DFT-r2SCAN predicts that bromine replacing oxygen (site 2 of 4) in strontium metatantalate (Pnma, No. 62) (site fraction 1/24) has a theoretical largest eigenvalue gap in the neighborhood of the Fermi level of 3.202 eV and a theoretical energy separation between the highest filled and lowest empty states of 0.000 eV. In experiments on undoped SrTa2O6 (orthorhombic, Pnma), the band gap is 4.4 eV. DFT-PBEsol predicts that the (010) surface of Ca2CoTeO6 (P21/c) (5.6 Å film) has a magnetic moment per atom of 0.10 Bohr magnetons per atom. DFT (LDA) gives Ga2Al5BAs8 (Fmm2, No. 42) a theoretical largest eigenvalue gap in the neighborhood of the Fermi level of 1.039 eV and a theoretical energy separation between the highest filled and lowest empty states of 1.039 eV. DFT (LDA) gives Ti2Ga3 (P4/m, No. 83) (remark: doubtful: it includes the strain energy of another functional's geometry) a formation energy of -0.53 eV per atom. PBEsol+D3(BJ) gives the (11-20) surface of MgBeSe2 (P3m1) (5.8 Å film) an EA of 3.01 eV. TPSS gives B2 CoFe (Pm-3m) a density of states within about 0.4 eV of the Fermi energy of 0.741 states/eV per atom, a spin polarization near the Fermi level of -59.74 % and a maximum spin magnetic moment on a single atom of 2.769 μB. When it is measured, the ordered moment is 3 μB (CuZn type, for Fe, ordered state). DFT-PBEsol gives Sc5PtAu4 (P4/mmm, No. 123) a bulk modulus B_0 of 123 GPa. r2SCAN+rVV10 gives the (11-20) surface of GaAl3N2P2 (P3m1) (7.0 Å film) an EA of 3.74 eV. MS0 gives PrTeCl (P4/nmm, No. 129) a maximum spin magnetic moment on a single atom of 1.956 μB. vdW-DF predicts that Ba6IrPtAu2 (R3, No. 146) has a density of states within about 0.4 eV of the Fermi energy of 0.621 states/eV per atom. DFT-HSE06 predicts that Nb3Fe7CoAl (P3m1, No. 156) (remark: not the ground state) has a density of states within about 0.4 eV of the Fermi energy of 0.427 states/eV per atom, a spin polarization near the Fermi level of 24.66 % and a maximum spin magnetic moment on a single atom of 3.026 μB. DFT-r2SCAN predicts that NiGaSn (F-43m, No. 216) has a unit-cell parameter a of 5.911 Å. DFT-r2SCAN predicts that Nb3Se (Pm-3n, No. 223) has a mass per unit volume of 8.770 g cm⁻³, a nearest-neighbor distance averaged over all atoms of 2.644 Å, a unit-cell parameter a of 5.136 Å and an average distance from Se to its 12 nearest neighbors of 2.871 Å. DFT-HSE06 gives Ti2TaGe6 (C222, No. 21) a theoretical band gap E_g of 0.00 eV. DFT-PBEsol predicts that the (110) MnRhTe surface (F-43m, No. 216) (thickness t = 6.4 Å) has a γ_surf of 1.08 J/m^2. BEEF-vdW gives indium replacing tin (site 1 of 2) in TiPt12Sn3 (P4/mmm, No. 123) (site fraction 1/6) a density of states within about 0.4 eV of the Fermi energy of 0.397 states/eV per atom. SevenNet-0 (machine-learned potential) gives the (110) Ti3MoGa2 surface (P4/mmm, No. 123) (thickness t = 9.0 Å) a γ_surf of 1.54 J/m^2. DFT (LDA) gives MgAg2SiS4 (Fmm2, No. 42) a volume per atom of 20.5 Å³/atom. PET-OMat-S (machine-learned potential) predicts that a neutral Ge-on-Si antisite (site 8 of 8) in Si2CGe (Cm) (48-atom cell, from the pure elements) has a defect formation energy of 0.35 eV. DFT-HSE06 predicts that the (11-20) Ru2IrCo surface (P-6m2, No. 187) (thickness t = 4.0 Å) has a density of states within about 0.2 eV of the Fermi energy of 0.447 states/eV per atom, a spin polarization near the Fermi level of 1.41 % and a maximum spin magnetic moment on a single atom of 2.245 μB. DFT-r2SCAN predicts that the (11-20) LiSrP surface (P-6m2, No. 187) (thickness t = 6.4 Å) has a theoretical minimum direct band gap of 0.481 eV. DFT-PBEsol gives manganese replacing iridium (site 3 of 3) in Ca2Ir4NiP3 (P-4m2, No. 115) (site fraction 1/12) (remark: doubtful: it relaxed to a cell whose proportions differ from the given one's by over 8%) a density of states within about 0.4 eV of the Fermi energy of 0.563 states/eV per atom, a spin polarization near the Fermi level of -0.93 %, a net spin magnetization integrated over the cell of 1.964 μB and a maximum spin magnetic moment on a single atom of 1.616 μB. MS-PBEl gives copper replacing gold in Hf5Co2Au (I4/mcm, No. 140) (site fraction 1/4) a density of states within about 0.4 eV of the Fermi energy of 0.936 states/eV per atom. DFT-r2SCAN gives copper replacing gold (14-fold site) in Ca3Au4Sn (R-3m, No. 166) (site fraction 1/16) a ΔE_sub of 1.33 eV.